Calculations on a 3-atom Bi cluster on bare β-Si3N4(0001) (lowest heaped or upright form) with r2SCAN+rVV10 (remark: the surface is metastable, as it has a lower form) yield a shortest Bi-Bi distance within the cluster of 3.07 Å, a shortest distance to a surface N atom of 2.30 Å, a net Bader charge on the cluster of 1.03 e, a net Hirshfeld spin moment on the cluster of 0.9 μB and an adhesion energy against the free cluster frozen in this shape (positive if bound) of 4.80 eV.

Calculations on a 5-atom Bi cluster on monolayer 1T-PtSe2 (lowest flat-lying form) with r2SCAN+rVV10 yield a shortest Bi-Bi distance within the cluster of 2.87 Å, a shortest distance to a surface Se atom of 3.28 Å, a net Bader charge on the cluster of 0.45 e, a net Hirshfeld spin moment on the cluster of 0.7 μB and an adhesion energy against the free cluster frozen in this shape (positive if bound) of 1.35 eV.